Calculated properties

Crystal  Functional  Remark  SD over sites of the energy of incorporation from ½Cl₂ into an existing oxygen vacancy (charge 0 before, +1 after, Fermi level at the conduction band edge) [eV]  SD over sites of the energy of incorporation from ½Cl₂ into an existing oxygen vacancy (charge +2 before, +1 after, Fermi level at the conduction band edge) [eV]
Cl_O in amorphous In-Ga-Zn-O (In:Ga:Zn = 4:2:3)  r²SCAN  a learned potential made the glass; not checked against measurements  0.23  0.49